Calculated properties

TlBa2SbO6 (I4/m) was studied in DFT-HSE06, where its lowest optical phonon frequency at Γ (imaginary shown as negative) equals 35.23 cm-1.

La2BaO4 (Cmcm) was studied in DFT-PBEsol, where its lowest optical phonon frequency at Γ (imaginary shown as negative) equals 29.99 cm-1, its average lattice thermal conductivity at 300 K equals 3.005 W m-1 K-1 and its isotropic average of the lattice thermal conductivity tensor at 300 K in the absence of isotopic disorder equals 3.008 W m-1 K-1.

Within DFT-r2SCAN, ThCdF6 (Fm-3m) (in the CaThF6 lattice) is found to have a lowest optical phonon frequency at Γ (imaginary shown as negative) of 46.35 cm-1, a mean high-frequency relative permittivity of 1.962, a n∞ (orientational average) of 1.401 and a birefringence Δn (ne − no) of 0.000.

cooperite (PtS) was studied in DFT-r2SCAN, where its lowest optical phonon frequency at Γ (imaginary shown as negative) equals 108.1 cm-1, its average lattice thermal conductivity at 300 K equals 71.27 W m-1 K-1, its basal-plane (⊥ c) lattice thermal conductivity at T = 300 K equals 71.85 W m-1 K-1, its c-axis component of the lattice thermal conductivity tensor at 300 K equals 70.09 W m-1 K-1 and its isotropic average of the lattice thermal conductivity tensor at 300 K in the absence of isotopic disorder equals 74.90 W m-1 K-1.